First-principles data

HSE06 gives F incorporated on the O sublattice in polar orthorhombic HfO2 (Pca21, No. 29) (charge 0, spin 1/2, on the O site with 3 Hf at a mean 2.10 Å, about C1 symmetry, nucleus: Hf with 7 O at 2.03 to 2.27 Å, 5.77 Å from the atom with the most spin) (remark: hardly checked against measurements for such a metal; this charge is never the stable one; the electron may be partly the host's own; the orbital term is left out, and may be large; the isotropic part lacks core polarization) a ¹⁷⁷Hf A-tensor eigenvalue of smallest magnitude of 13.4 MHz, a ¹⁷⁷Hf principal hyperfine coupling constant (middle by magnitude) of 13.8 MHz and a ¹⁷⁷Hf HFC principal value A_ii (greatest in magnitude) of 14.7 MHz.